r²SCAN run on Mn2CoGe (Imm2), (010) face, Mn2CoGe termination above Mn2CoGe finished: mean in-plane tensile surface stress = 2.6 N/m
r²SCAN run on La2RhAu (Amm2), (100) surface, ending in half a plane of LaRh over LaAu finished: mean in-plane tensile surface stress = 0.9 N/m
r²SCAN run on ordered Zr0.75Ti0.25N (R-3m), (0001) face, half a plane of Ti termination above N finished: mean in-plane tensile surface stress = -2.7 N/m
r2SCAN+rVV10 run on ZrSeS2 (P21/m), (102) surface, ending in half a plane of S over Se, half a plane of S and Zr finished: mean in-plane tensile surface stress = 0.3 N/m